Relaxed structures from a DFT study of interstitial Si at the Si core of the 90° Shockley partial in SiC (F-43m)

They can include metastable forms and reference structures, such as a clean host or a free molecule. Learned potentials proposed many of the starting structures, and made any amorphous part.

The defect in the dipole's cell (C288Si289), relaxed in r2SCAN:
577
Lattice="15.0888 -15.1411 0.0158 16.9147 15.1411 -0.0209 0 0 12.3218" pbc="T T T"
C 12.052 -10.425 0.014
Si 13.832 -9.782 0.01
Si 19.132 -9.722 0.011
C 8.446 -7.896 0.024
C 13.824 -7.888 0.013
C 19.13 -7.853 0.014
Si 10.249 -7.266 0.022
Si 15.606 -7.252 0.011
Si 20.901 -7.242 0.024
C 10.285 -5.364 0.028
C 15.647 -5.362 0.01
C 20.926 -5.371 0.019
Si 22.7 -4.781 0.03
Si 6.62 -4.712 0.03
Si 12.096 -4.734 0.016
Si 17.432 -4.727 0.009
C 22.754 -2.897 0.027
C 27.846 -2.92 0.006
C 6.598 -2.829 0.04
C 12.204 -2.837 0.014
C 17.542 -2.84 0
Si 14.039 -2.204 0.007
C 14.289 -0.317 0.001
C 16.272 2.212 0.001
C 27.262 2.152 0.003
C 11.014 2.296 0.007
Si 18.076 2.846 -0.004
Si 7.557 2.919 0.026
Si 12.791 2.876 0.007
C 12.849 4.747 0.012
C 18.151 4.736 0.003
C 23.547 4.679 0.03
C 7.57 4.785 0.014
Si 25.351 5.322 0.007
Si 9.336 5.382 0.013
Si 14.619 5.37 0.007
Si 19.949 5.359 0.006
C 9.337 7.239 0.012
C 14.632 7.249 0.009
C 19.969 7.256 0.003
Si 11.102 7.849 0.028
Si 16.401 7.887 0.001
Si 21.761 7.89 0.009
C 16.367 9.774 -0.006
C 21.744 9.79 -0.001
Si 12.829 10.352 0.007
Si 18.135 10.414 -0.012
Si 8.514 -2.419 0.076
Si 23.542 2.755 0.065
C 11.082 9.712 0.052
Si 24.524 -2.323 0.172
Si 8.803 -0.285 0.286
C 25.056 -0.501 0.605
C 26.588 -0.497 1.312
C 5.206 -0.254 1.426
C 13.045 -12.941 1.541
Si 14.803 -12.296 1.54
C 14.732 -10.407 1.548
C 20.014 -10.338 1.546
Si 16.497 -9.764 1.548
C 20.151 -2.861 1.543
C 3.837 -2.812 1.541
C 14.892 -2.843 1.547
Si 16.705 -2.201 1.539
Si 5.629 -2.136 1.528
C 22.171 -0.378 1.489
C 11.655 -0.305 1.546
C 16.955 -0.316 1.515
Si 3.417 0.345 1.477
Si 13.468 0.324 1.546
Si 18.77 0.316 1.494
Si 30.169 0.308 1.499
C 3.235 2.241 1.511
C 13.626 2.214 1.546
C 18.961 2.203 1.528
Si 15.415 2.848 1.541
Si 20.794 2.808 1.534
Si 4.947 2.943 1.516
C 15.488 4.734 1.546
C 20.845 4.711 1.544
C 26.242 4.657 1.542
Si 17.272 5.37 1.542
C 17.291 7.26 1.542
Si 19.074 7.895 1.54
C 13.715 9.746 1.55
C 19.047 9.79 1.533
Si 15.466 10.394 1.534
Si 20.83 10.435 1.531
C 15.375 12.28 1.517
Si 17.116 12.931 1.509
C 16.885 14.822 1.494
Si 11.131 -9.818 1.558
C 11.136 -7.908 1.565
C 16.487 -7.878 1.551
C 21.772 -7.875 1.562
Si 7.551 -7.252 1.571
Si 12.932 -7.266 1.557
Si 23.543 -7.288 1.563
Si 18.256 -7.239 1.554
C 12.975 -5.366 1.559
C 18.291 -5.359 1.551
C 23.542 -5.441 1.566
C 7.569 -5.335 1.57
Si 9.406 -4.759 1.605
Si 25.292 -4.837 1.63
Si 14.777 -4.733 1.552
Si 20.066 -4.743 1.555
C 9.495 -2.897 1.645
Si 21.926 -2.267 1.556
Si 26.966 -2.331 1.553
Si 11.34 -2.204 1.558
C 8.399 2.372 1.628
Si 26.265 2.721 1.551
Si 10.169 2.904 1.573
C 10.208 4.769 1.558
Si 22.653 5.326 1.57
Si 6.688 5.408 1.552
Si 11.977 5.369 1.556
C 11.985 7.235 1.564
C 22.669 7.246 1.553
Si 13.746 7.869 1.551
C 25.264 -2.995 1.716
C 24.381 2.105 1.656
Si 23.92 0.232 1.868
Si 8.145 0.585 2.187
Si 5.988 0.524 2.937
C 2.626 -0.3 3.04
C 29.271 -0.34 2.997
Si 0.818 0.325 3.047
Si 21.342 0.273 3.019
Si 27.397 0.26 2.957
Si 14.467 12.914 3.048
C 15.705 -12.925 3.076
Si 17.45 -12.279 3.075
C 12.049 -10.434 3.093
C 17.386 -10.394 3.086
Si 13.829 -9.787 3.088
Si 19.136 -9.741 3.093
C 8.448 -7.904 3.11
C 13.824 -7.893 3.094
C 19.125 -7.872 3.094
Si 10.252 -7.274 3.12
Si 15.605 -7.254 3.091
Si 20.89 -7.261 3.099
C 10.29 -5.375 3.144
C 15.649 -5.364 3.091
C 20.902 -5.406 3.095
Si 22.669 -4.84 3.099
Si 12.098 -4.732 3.108
Si 17.432 -4.727 3.089
Si 6.669 -4.643 3.095
C 22.677 -3.015 3.092
C 27.85 -2.905 3.1
C 12.2 -2.831 3.106
C 17.54 -2.841 3.082
C 6.671 -2.663 3.088
Si 2.881 -2.193 3.066
Si 14.046 -2.199 3.091
Si 19.329 -2.215 3.08
C 14.329 -0.314 3.068
C 19.55 -0.328 3.056
Si 10.907 0.337 3.12
Si 16.122 0.325 3.063
C 11.014 2.235 3.105
C 16.286 2.214 3.074
C 21.656 2.159 3.097
C 27.238 2.157 3.062
C 5.798 2.378 3.066
Si 18.087 2.846 3.072
Si 29.027 2.811 3.056
Si 12.79 2.854 3.093
Si 7.549 2.994 3.143
C 12.844 4.735 3.094
C 18.159 4.739 3.079
C 23.544 4.677 3.131
C 7.563 4.836 3.12
Si 25.352 5.316 3.093
Si 9.336 5.408 3.094
Si 14.618 5.364 3.087
Si 19.957 5.363 3.083
C 14.63 7.245 3.089
C 9.336 7.259 3.093
C 19.98 7.269 3.081
Si 11.107 7.849 3.109
Si 16.399 7.885 3.082
Si 21.777 7.908 3.087
C 11.092 9.7 3.133
C 16.365 9.773 3.075
C 21.773 9.834 3.076
Si 12.829 10.357 3.095
Si 18.132 10.411 3.069
C 18.035 12.3 3.053
Si 8.635 -2.135 3.161
Si 23.53 2.756 3.186
Si 24.359 -2.346 3.268
C 9.159 -0.297 3.411
C 23.844 -0.513 3.73
C 22.307 -0.498 4.405
C 26.729 -0.384 4.542
C 5.308 -0.25 4.52
C 13.031 -12.945 4.614
Si 14.798 -12.301 4.615
C 14.728 -10.412 4.626
C 20.017 -10.346 4.643
Si 11.152 -9.801 4.64
Si 16.494 -9.768 4.625
C 16.486 -7.883 4.63
C 21.768 -7.854 4.649
Si 12.94 -7.262 4.638
Si 7.55 -7.239 4.645
Si 18.252 -7.241 4.631
C 12.986 -5.365 4.64
C 18.287 -5.365 4.63
C 7.561 -5.305 4.646
Si 20.06 -4.755 4.631
Si 14.783 -4.731 4.633
C 20.138 -2.883 4.624
C 3.832 -2.81 4.612
C 14.899 -2.84 4.628
Si 21.909 -2.323 4.614
Si 26.961 -2.274 4.63
Si 16.707 -2.198 4.623
Si 5.616 -2.142 4.596
C 11.785 -0.301 4.618
C 16.942 -0.312 4.614
Si 13.528 0.327 4.62
Si 18.746 0.321 4.601
Si 30.143 0.305 4.553
Si 3.464 0.351 4.569
C 3.246 2.239 4.602
C 13.654 2.221 4.626
C 18.948 2.21 4.617
Si 20.775 2.824 4.621
Si 26.335 2.8 4.637
Si 4.959 2.926 4.617
Si 15.432 2.853 4.619
Si 10.202 2.952 4.636
C 15.497 4.74 4.625
C 20.839 4.724 4.628
C 26.279 4.701 4.627
C 10.216 4.799 4.627
Si 6.68 5.435 4.642
Si 11.989 5.383 4.636
Si 17.278 5.371 4.621
C 11.989 7.244 4.646
C 17.294 7.262 4.621
C 22.668 7.26 4.634
Si 13.751 7.872 4.631
Si 19.076 7.894 4.62
C 13.72 9.744 4.629
C 19.047 9.79 4.611
Si 15.467 10.398 4.614
Si 20.828 10.434 4.612
C 15.372 12.285 4.595
Si 17.113 12.932 4.587
C 16.874 14.822 4.551
C 11.152 -7.904 4.65
Si 23.543 -7.275 4.651
C 23.544 -5.422 4.652
Si 25.302 -4.824 4.688
Si 9.386 -4.692 4.68
C 25.279 -2.974 4.741
C 9.433 -2.762 4.736
Si 11.359 -2.164 4.663
C 24.553 2.139 4.741
C 8.448 2.321 4.681
Si 22.648 5.341 4.651
Si 24.986 0.258 4.952
Si 8.849 0.512 5.059
Si 21.516 0.264 6.049
C 2.616 -0.301 6.101
C 19.639 -0.331 6.102
C 29.351 -0.344 6.108
Si 0.802 0.323 6.114
Si 27.562 0.259 6.074
Si 6.018 0.382 6.103
Si 10.953 0.503 6.074
C 21.689 2.162 6.139
C 5.857 2.278 6.144
Si 29.038 2.819 6.149
C 18.036 12.303 6.134
Si 14.472 12.905 6.136
C 15.697 -12.925 6.152
Si 17.44 -12.276 6.152
C 12.055 -10.431 6.175
C 17.383 -10.388 6.163
Si 13.833 -9.785 6.17
Si 19.13 -9.723 6.167
C 8.448 -7.887 6.187
C 13.828 -7.891 6.175
C 19.129 -7.852 6.172
Si 10.251 -7.26 6.186
Si 15.608 -7.252 6.171
Si 20.896 -7.23 6.18
C 10.289 -5.351 6.195
C 15.653 -5.363 6.172
C 20.924 -5.363 6.178
Si 22.7 -4.778 6.19
Si 6.607 -4.696 6.178
Si 12.104 -4.729 6.18
Si 17.436 -4.726 6.17
C 22.754 -2.894 6.188
C 27.847 -2.918 6.166
C 6.528 -2.802 6.168
C 12.218 -2.836 6.18
C 17.547 -2.838 6.164
Si 2.881 -2.19 6.151
Si 8.331 -2.165 6.227
Si 14.053 -2.2 6.17
Si 19.342 -2.213 6.156
C 14.328 -0.316 6.166
Si 16.113 0.326 6.158
C 16.284 2.216 6.162
C 27.262 2.151 6.163
C 11.081 2.357 6.17
Si 18.083 2.849 6.157
Si 23.542 2.757 6.227
Si 12.834 2.905 6.168
Si 7.567 2.965 6.176
C 18.155 4.739 6.164
C 23.548 4.682 6.192
C 7.565 4.815 6.175
C 12.869 4.77 6.172
Si 25.352 5.326 6.17
Si 9.337 5.399 6.172
Si 14.632 5.383 6.167
Si 19.952 5.36 6.167
C 9.337 7.251 6.173
C 14.639 7.258 6.17
C 19.969 7.258 6.164
Si 11.104 7.856 6.188
Si 16.404 7.892 6.162
Si 21.76 7.892 6.17
C 11.083 9.717 6.213
C 16.368 9.778 6.155
C 21.736 9.794 6.159
Si 12.83 10.355 6.168
Si 18.134 10.414 6.151
Si 24.524 -2.322 6.332
C 7.773 -0.297 6.306
C 25.056 -0.5 6.765
C 26.588 -0.496 7.472
C 5.186 -0.252 7.63
C 11.65 -0.276 7.646
Si 30.163 0.307 7.649
C 16.873 14.821 7.633
C 13.043 -12.942 7.698
Si 14.8 -12.296 7.696
C 14.732 -10.408 7.706
C 20.012 -10.339 7.696
Si 11.133 -9.82 7.716
Si 16.495 -9.763 7.704
C 11.14 -7.911 7.719
C 16.488 -7.877 7.71
C 21.766 -7.855 7.717
Si 12.935 -7.266 7.716
Si 23.543 -7.281 7.724
Si 7.549 -7.234 7.728
Si 18.256 -7.237 7.713
C 12.982 -5.367 7.717
C 18.293 -5.357 7.712
C 23.542 -5.436 7.728
C 7.557 -5.299 7.72
Si 9.38 -4.683 7.712
Si 14.782 -4.733 7.712
Si 20.066 -4.74 7.717
C 20.152 -2.859 7.707
C 3.817 -2.812 7.709
C 9.423 -2.753 7.699
C 14.898 -2.842 7.71
Si 21.927 -2.266 7.718
Si 26.967 -2.33 7.714
Si 11.322 -2.161 7.684
Si 16.709 -2.201 7.702
Si 5.589 -2.133 7.71
C 22.172 -0.377 7.652
C 16.957 -0.315 7.686
Si 13.469 0.335 7.678
Si 18.771 0.317 7.661
Si 3.402 0.35 7.657
C 3.233 2.245 7.673
C 13.645 2.222 7.705
C 18.962 2.205 7.692
C 8.418 2.352 7.721
Si 26.265 2.722 7.711
Si 20.795 2.81 7.696
Si 4.949 2.937 7.664
Si 10.194 2.92 7.709
Si 15.427 2.851 7.703
C 15.494 4.739 7.707
C 20.846 4.714 7.706
C 26.243 4.659 7.702
C 10.209 4.78 7.715
Si 22.654 5.331 7.731
Si 6.676 5.438 7.697
Si 11.984 5.377 7.713
Si 17.275 5.372 7.704
C 11.986 7.241 7.724
C 17.292 7.262 7.703
C 22.67 7.255 7.714
Si 13.748 7.872 7.712
Si 19.074 7.895 7.703
C 13.716 9.748 7.711
C 19.044 9.789 7.696
Si 15.467 10.395 7.697
Si 20.823 10.434 7.699
C 15.374 12.28 7.679
Si 17.114 12.931 7.673
Si 25.293 -4.835 7.791
C 24.381 2.106 7.817
C 25.264 -2.993 7.877
Si 8.164 0.528 7.902
Si 23.921 0.233 8.029
Si 27.397 0.26 9.117
C 15.691 -12.922 9.232
Si 17.433 -12.267 9.23
C 17.38 -10.386 9.242
Si 13.83 -9.787 9.248
Si 19.132 -9.736 9.246
C 10.281 -5.351 9.248
Si 12.093 -4.72 9.249
C 12.183 -2.815 9.24
C 17.541 -2.842 9.246
C 6.666 -2.644 9.24
Si 2.879 -2.186 9.249
Si 14.033 -2.198 9.241
Si 19.329 -2.216 9.244
C 2.546 -0.299 9.173
C 9.178 -0.288 9.179
C 14.289 -0.311 9.228
C 19.55 -0.329 9.221
C 29.27 -0.34 9.155
Si 0.777 0.324 9.192
Si 16.103 0.326 9.226
Si 21.343 0.273 9.183
Si 10.902 0.36 9.214
Si 5.931 0.55 9.151
C 11.016 2.242 9.242
C 16.281 2.214 9.24
C 27.238 2.157 9.222
C 5.794 2.405 9.217
Si 18.085 2.845 9.236
Si 29.026 2.811 9.216
Si 12.791 2.858 9.245
Si 7.535 3.043 9.226
C 18.158 4.739 9.242
C 7.559 4.865 9.241
Si 14.618 5.365 9.247
Si 19.957 5.364 9.246
C 14.63 7.245 9.249
C 19.98 7.27 9.242
Si 16.399 7.885 9.243
C 16.364 9.771 9.237
C 21.77 9.838 9.239
Si 18.131 10.412 9.235
C 18.032 12.298 9.22
Si 14.466 12.914 9.21
C 12.049 -10.433 9.252
C 8.447 -7.895 9.263
C 13.826 -7.893 9.254
C 19.124 -7.869 9.252
Si 10.248 -7.26 9.254
Si 15.607 -7.254 9.252
Si 20.889 -7.258 9.262
C 15.65 -5.365 9.253
C 20.903 -5.404 9.258
Si 22.67 -4.839 9.262
Si 17.433 -4.728 9.252
Si 6.658 -4.626 9.261
C 22.678 -3.015 9.254
C 27.849 -2.905 9.261
Si 8.605 -2.126 9.285
C 21.657 2.16 9.259
Si 23.531 2.757 9.347
C 12.844 4.737 9.252
C 23.545 4.68 9.292
Si 25.352 5.321 9.25
Si 9.339 5.413 9.251
C 9.338 7.262 9.254
Si 11.108 7.851 9.27
Si 21.776 7.913 9.25
C 11.092 9.701 9.295
Si 12.829 10.358 9.257
Si 24.359 -2.346 9.43
C 23.846 -0.513 9.892
Si 8.176 0.633 10.372
C 22.308 -0.499 10.566
C 5.065 -0.2 10.626
C 26.732 -0.384 10.704
Si 30.136 0.305 10.716
Si 3.338 0.369 10.703
C 8.413 2.4 10.743
C 16.858 14.824 10.713
C 13.026 -12.944 10.776
Si 14.792 -12.3 10.776
C 14.727 -10.41 10.788
C 20.009 -10.331 10.796
Si 11.15 -9.794 10.795
Si 16.493 -9.766 10.787
C 11.146 -7.892 10.797
C 16.485 -7.881 10.792
C 21.772 -7.863 10.809
Si 12.937 -7.257 10.793
Si 23.545 -7.279 10.814
Si 7.547 -7.241 10.804
Si 18.253 -7.243 10.793
C 12.977 -5.358 10.791
C 18.288 -5.366 10.793
C 23.545 -5.425 10.814
C 7.561 -5.313 10.8
Si 20.061 -4.758 10.795
Si 25.302 -4.826 10.85
Si 9.395 -4.729 10.795
Si 14.777 -4.73 10.79
C 20.139 -2.886 10.787
C 3.869 -2.79 10.784
C 9.468 -2.84 10.803
C 14.887 -2.839 10.784
Si 21.91 -2.324 10.776
Si 26.961 -2.274 10.792
Si 11.336 -2.183 10.804
Si 16.699 -2.2 10.783
Si 5.716 -2.026 10.802
C 11.678 -0.295 10.772
C 16.926 -0.314 10.775
Si 13.472 0.326 10.778
Si 18.738 0.32 10.763
C 13.63 2.216 10.787
C 18.944 2.209 10.78
C 3.212 2.26 10.754
Si 15.417 2.849 10.782
Si 20.773 2.823 10.783
Si 26.336 2.801 10.797
Si 4.933 2.949 10.767
Si 10.186 2.924 10.772
C 15.489 4.735 10.786
C 20.838 4.722 10.79
C 26.279 4.703 10.785
C 10.212 4.78 10.786
Si 22.647 5.34 10.812
Si 6.682 5.423 10.8
Si 11.981 5.374 10.795
Si 17.274 5.37 10.783
C 11.987 7.237 10.806
C 17.293 7.26 10.783
C 22.667 7.257 10.794
Si 13.748 7.867 10.792
Si 19.077 7.898 10.782
C 13.718 9.74 10.79
C 19.053 9.794 10.773
Si 15.465 10.395 10.776
Si 20.84 10.456 10.778
C 15.369 12.283 10.757
Si 17.109 12.932 10.751
C 25.279 -2.975 10.903
C 24.554 2.139 10.902
Si 24.988 0.258 11.114
C 7.35 -0.32 11.524
Si 21.515 0.263 12.208
Si 27.563 0.259 12.238
Si 5.875 0.461 12.157
C 15.689 -12.923 12.316
Si 17.432 -12.27 12.316
C 17.382 -10.384 12.329
Si 2.891 -2.187 12.301
Si 19.339 -2.214 12.316
C 2.574 -0.297 12.271
C 19.636 -0.333 12.26
C 29.354 -0.343 12.277
Si 0.783 0.323 12.285
Si 16.092 0.324 12.315
Si 10.922 0.438 12.308
C 21.688 2.16 12.299
C 5.812 2.324 12.296
Si 29.037 2.823 12.311
C 18.038 12.302 12.294
Si 14.471 12.905 12.298
